First-principles data

LAK with a full core hole on r2SCAN geometries run on reduced-density amorphous InGaZnO4 (ρ = 5.24 g cm⁻³), O atom (neighbours In at 2.07 Å (which has 5 O), In at 2.11 Å (5 O), In at 2.12 Å (6 O)), melt-quench model no. 1, without defects, 1 eV smearing, energy calibration from the experimental ZnO peak position (remark: such values missed their lab check; a learned potential made the glass) finished: O K-edge absorption onset at a cross section of 0.25 Mb = 531.21 eV, O K-edge XAS centroid (528–548 eV) = 538.29 eV, O K-edge XAS peak position (1st of 4 peaks) = 532.8 eV, position of the 2nd of 4 oxygen K-edge absorption peaks = 534.6 eV, photon energy at the 3rd of 4 O K-edge absorption maxima = 538.6 eV, oxygen K-edge absorption peak energy (4th of 4 peaks) = 543.6 eV
scalar-relativistic PBE0 run on free pair of neutral carbon and oxygen atoms, lowest electronic state found, head-on collision, vs. center-of-mass energy (remark: not checked against measurements) finished: minimum approach distance at an energy of 1000 eV = 0.2164 Å, minimum approach distance at an energy of 3000 eV = 0.1174 Å
r2SCAN run on amorphous In-Ga oxide (In:Ga = 2:1), O atom (bonded to 2 In and 1 Ga; 3.06 Å from the defect) at interstitial H (charge -1; as H on metal; nearest metals In at 1.9 Å, In at 2.0 Å, In at 2.4 Å, Ga at 2.7 Å and Ga at 3.2 Å) (remark: such values missed their lab check; a learned potential made the glass; usually not the lowest form at this charge) finished: ¹⁷O NMR quadrupolar coupling parameter C_Q = 5.09 MHz, EFG asymmetry parameter η = 0.46
rev-vdW-DF2 run on cyclo-CCHCHCHCHCH adsorbed on Mo(321) (remark: this method missed its lab check) finished: formation energy (reference species: CH4(g), H2(g)) = 4.46 eV
PBEsol run on scandium-doped AlN, rocksalt phase, doping level 45.8% of cation sites, stress-free, Al26Sc22N48 SQS supercell, one configuration (remark: the same calculation in r2SCAN+rVV10 missed its lab check) finished: energy relative to the wurtzite phase = -47.5 meV per formula unit
r2SCAN ΔSCF run on CuAu-I ordered InGaAs2 in P-4m2, vacancy of As next to interstitial H, In and Ga in alternate (001) planes (the real alloy is mostly random), charge +2, atom: Ga with 3 As at 2.40 to 2.41 Å, 3.1 Å from the defect (remark: such values missed their lab check, which had only other elements; one k-point can split like atoms by about 0.3 eV) finished: Ga 2p XPS chemical shift relative to the defect-free host = 0.86 eV, Ga 2p BE shift due to initial-state effects, relative to the perfect lattice = 0.92 eV, final-state term of the Ga 2p CLS (referenced to the defect-free bulk) = -0.06 eV
RPBE//PBE0-D3(BJ) run on the gas-phase reaction Al(C2H5)2Br → AlH(C2H5)Br + C2H4 (remark: the same calculation in ωB97M-V missed its lab check) finished: reaction enthalpy at 298 K = 101.9 kJ/mol
RPBE ΔSCF on r2SCAN+rVV10 geometries run on clean TiN(100) slab, surface Ti atom (bonded to 5 N, and to Cl of the adsorbate; 0.1 Å below the adsorbate-free surface's top heavy atom; one of 4 alike) beside intact adsorbed HfCl4, at a coverage of 0.86/nm² (remark: its lab check passed, but had no case like this) finished: ΔBE(Ti 2p3/2) vs. the substrate peak = 0.02 eV
r2SCAN ΔSCF run on low quartz (SiO2), H at an interstitial site, charge -1, atom: Si with 1 H at 1.51 Å and 4 O at 1.67 to 1.75 Å, 1.5 Å from the defect (remark: such values missed their lab check; the frozen core may make Si's shifts 10 to 20% too large) finished: Si 2p XPS chemical shift relative to the defect-free host = -2.37 eV, Si 2p BE shift due to initial-state effects, relative to the perfect lattice = -2.03 eV, final-state term of the Si 2p CLS (referenced to the defect-free bulk) = -0.34 eV
rev-vdW-DF2 run on reaction Ru(acac)(CO)2* → Ru(acac)(CO)* + CO* on Ru(10-15), acac: acetylacetonate (remark: this method puts whole depositions too far uphill) finished: reaction energy for separately adsorbed reactants and products = -0.59 eV
HSE06 ΔSCF on r2SCAN+rVV10 geometries run on (0001)-oriented α-Al2O3 with its surface hydroxylated to 15.3 bridging OH per nm², C atom (in C5H5Mg; bonded to H, 2 C and Mg; one of 5 alike) of the adsorbed product of the step O-H* + MgCp2 → O-Mg(C5H5)* + CpH, at a coverage of 0.73/nm² (remark: its lab check passed, but had no case like this; the product may have lower forms) finished: C 1s binding energy (referenced to the vacuum level of the adsorbate-free surface, calibrated to one measured line) = 288.19 eV
r2SCAN run on GaN in P6_3mc, #186, IDB* inversion domain boundary on (10-10), ε⊥ = +3% (tension positive), energies as enthalpies at the resulting constant normal stress (remark: not checked against measurements) finished: planar fault energy = 273 mJ/m²